| Crystal | Space group | System | Functional | Median phonon mean free path for heat conduction [nm] | Median vg of heat-carrying phonons [km/s] | Median lifetime of the phonons responsible for heat conduction [ps] |
|---|---|---|---|---|---|---|
| trigonal FeGeMn | P-3m1, trigonal | at 300 K | r2SCAN | 7.6 | 2.6 | 2.8 |
| monoclinic FHoMoO₄ | P2₁/c, monoclinic | at 300 K | r2SCAN | 25 | 2.4 | 9.3 |
| orthorhombic CoCuS₄Sn | Imma, orthorhombic | at 300 K | r2SCAN | 130 | 2.9 | 39 |
| monoclinic AgGeP₃Si | Cm, monoclinic | at 300 K | r2SCAN | 190 | 2.9 | 64 |
| rhombohedral MgSb₂Te₄ | R-3m, rhombohedral | at 300 K | r2SCAN+rVV10 | 14 | 1.5 | 9.6 |
| CoSb2-type rhodium diphosphide | - | at 600 K | r2SCAN | 68 | 4.0 | 15 |
| monoclinic FeSb₂Se₄ | C2/m, monoclinic | at 300 K | r2SCAN+rVV10 | 9.3 | 1.6 | 5.4 |
| triclinic F₆GaPd | P-1, triclinic | at 300 K | r2SCAN | 30 | 3.2 | 8.6 |